Computed values

Compound & Case & Functional & Remark & Net s spin on the atom (in its PAW sphere) [electrons] & Net p spin on the atom (in its PAW sphere) [electrons] & Net d spin on the atom (in its PAW sphere) [electrons] \\
\hline
a-InGaZnO$_{4}$ obtained at a quenching rate of 270 K ps⁻¹ & In atom (neighbours O at 2.02, 2.10, 2.13, 2.14 and 2.40 Å; nearest metal Zn at 2.90 Å; 2.48 Å from the defect) at an O vacancy (charge +1; the missing O was bonded to 2 In and 1 Zn; nearest metals Zn at 1.9 Å, In at 2.2 Å, In at 2.5 Å, Zn at 2.8 Å and Zn at 3.1 Å) & LAK on r²SCAN geometries & a learned potential made the glass; this form is never the stable one in HSE06 & 0.001 & -0.001 & 0.000 \\